Calculated properties

compound, symmetry, theory, density [g/cm³], mean distance to the nearest neighbour [Å], lattice constant a [Å], lattice constant c [Å], mean distance from the S site to its first shell of neighbours [Å]
Mg2ZnS3, P63/mcm, DFT-r2SCAN, 3.103, 2.368, 6.370, 6.399, 2.246